formula & symmetry & functional & result \\
\hline
tetragonal Ir2ZnSi & P4/mmm & PBEsol & electronic density of states near the Fermi level (within about 0.2 eV) 0.342 states/eV per atom; VRH shear modulus G 92.84 GPa; Hill Young's modulus E_H 246.6 GPa; C11 454.6 GPa; C12 130.0 GPa; C13 187.2 GPa \\
tetragonal NiAl4Ga & P4/mmm & LDA & electronic density of states near the Fermi level (within about 0.2 eV) 0.259 states/eV per atom \\